Simulation summary

Q: What does GGA-PBEsol give for NbTiPb<sub>2</sub>O<sub>6</sub> in P4/mmm (+3% shear, axes [100] and [001])?
A: The mean nearest-neighbour distance is 2.125 Å, the smallest first-neighbour distance of niobium is 1.991 Å and the first-shell Nb bond distance (max.) is 2.004 Å.

Q: What does rev-vdW-DF2 give for Sn<sub>4</sub>SSe<sub>2</sub>Te in Pm (cell parameters taken from Ge<sub>4</sub>SSe<sub>2</sub>Te)?
A: The mean nearest-neighbour distance is 2.718 Å and the average Sn-site bond length (3 nearest neighbors) is 2.765 Å.

Q: What does GGA-PBE give for GaIn<sub>2</sub>N<sub>3</sub> in Cmc2<sub>1</sub> (cell parameters taken from In<sub>2</sub>AlN<sub>3</sub>)?
A: The mean nearest-neighbour distance is 2.020 Å and the average Ga-site bond length (4 nearest neighbors) is 1.954 Å.

Q: What does GGA-PBEsol give for AlGa<sub>2</sub>YN<sub>4</sub> in Pm ((001) plane strained biaxially by +1.6%, remaining dimensions unchanged)?
A: The mean nearest-neighbour distance is 1.962 Å, the smallest first-neighbour distance of yttrium is 2.154 Å and the first-shell Y bond distance (max.) is 2.302 Å.

Task: estimate the GGA-PBEsol result for ZrSnSi2O8 in Immm (-4.5% biaxial strain in the (001) plane, other dimensions held).
Answer: mean nearest-neighbour distance 1.771 Å, smallest first-neighbour distance of zirconium 1.967 Å and first-shell Zr bond distance (max.) 2.080 Å

Task: estimate the GGA-PBEsol result for a nanosheet of PtAsF (ΔL/L<sub>0</sub> = +3% along the in-plane direction orthogonal to a shortest lattice vector, other dimensions clamped).
Answer: mean nearest-neighbour distance 2.338 Å, out-of-plane distance between the outermost atoms 2.486 Å, smallest first-neighbour distance of platinum 2.309 Å and first-shell Pt bond distance (max.) 2.406 Å

Q: What does GGA-PBE give for Ti<sub>3</sub>SrBa<sub>2</sub>O<sub>9</sub> in P4mm ((001) plane strained biaxially by -2.4%, remaining dimensions unchanged)?
A: The mean nearest-neighbour distance is 2.060 Å, the smallest first-neighbour distance of strontium is 2.665 Å and the first-shell Sr bond distance (max.) is 2.874 Å.

Q: What does GGA-PBE give for a nanosheet of Pb<sub>4</sub>AgO<sub>4</sub>Cl (strained +1% along both in-plane axes)?
A: The mean nearest-neighbour distance is 2.306 Å, the out-of-plane distance between the outermost atoms is 5.901 Å, the smallest first-neighbour distance of chlorine is 2.472 Å and the first-shell Cl bond distance (max.) is 2.472 Å.

Q: What does GGA-PBE give for Al<sub>2</sub>LuLaO<sub>6</sub> in Imm2 (cell parameters taken from LaScAl<sub>2</sub>O<sub>6</sub>)?
A: The mean nearest-neighbour distance is 1.979 Å and the average Lu-site bond length (5 nearest neighbors) is 2.265 Å.

Q: What does GGA-PBEsol give for MoWN<sub>2</sub> in P-3m1 (+3.6% shear, axes [0001] and [11-20])?
A: The mean nearest-neighbour distance is 2.134 Å, the smallest first-neighbour distance of nitrogen is 2.133 Å and the first-shell N bond distance (max.) is 2.208 Å.

Task: estimate the DFT-LDA result for Cu in Fm-3m.
Answer: mean nearest-neighbour distance 2.492 Å, cell parameter a 3.524 Å and average Cu-site bond length (12 nearest neighbors) 2.492 Å
Measurements on it find a = 3.615 Å (fcc, precise measurement).

Task: estimate the GGA-PBE result for Ga2AlP3 in P-3m1 (on the lattice of In2AlP3).
Answer: mean nearest-neighbour distance 2.659 Å and average Ga-site bond length (6 nearest neighbors) 2.724 Å

Task: estimate the GGA-PBEsol result for a nanosheet of WSSe (cell parameters taken from PtSSe).
Answer: mean nearest-neighbour distance 2.505 Å, out-of-plane distance between the outermost atoms 2.844 Å and average W-site bond length (6 nearest neighbors) 2.529 Å

Q: What does GGA-PBEsol give for AlInN<sub>2</sub> in P3m1 (cell parameters taken from GaAlN<sub>2</sub>)?
A: The mean nearest-neighbour distance is 1.862 Å and the average In-site bond length (4 nearest neighbors) is 2.006 Å.

Task: estimate the GGA-PBE result for AlGa<sub>2</sub>PAs<sub>2</sub> in P3m1 (+2.4% [0001] uniaxial strain, lateral dimensions fixed).
Answer: mean nearest-neighbour distance 2.452 Å, smallest first-neighbour distance of arsenic 2.473 Å and first-shell As bond distance (max.) 2.526 Å

Task: estimate the GGA-PBEsol result for Ni<sub>9</sub>Fe<sub>2</sub>Mn in P4/mmm ((110) plane strained biaxially by +3%, remaining dimensions unchanged).
Answer: mean nearest-neighbour distance 2.472 Å, smallest first-neighbour distance of iron 2.472 Å and first-shell Fe bond distance (max.) 2.546 Å